Calculated properties

At the DFT (r2SCAN) level, Ag3MgY2 (space group P-3m1) shows an E_f of -0.29 eV atom⁻¹.